Simulation summary

Pca2_1 ZrO₂ (001) slab in vacuum (6 cation layers), bulk polarization along c, pristine surfaces, named by the polarization of the unrelaxed slab by r²SCAN+rVV10 (remark: not checked against measurements; the film left that phase as it relaxed, and what it became depends on the search; the k-mesh can miss a band edge) => ionization energy at the positive polar face 7.46 eV, ionization potential of the negatively polarized surface 7.46 eV, EA (positive polar face) 3.33 eV, electron affinity (EA) on the face with negative polarisation charge 3.33 eV, calculated energy band gap (counting any surface states) 4.1 eV
gas-phase reaction Al(C2H5)2Br → Al(C2H5)2 + Br by a collision-limit estimate on ωB97M(2)//PBE0-D3(BJ) with Lindemann falloff (remark: not checked against measurements) => log10 of the upper-bound rate coefficient in s⁻¹ (300 °C, 100 Pa N₂ buffer gas) -23.7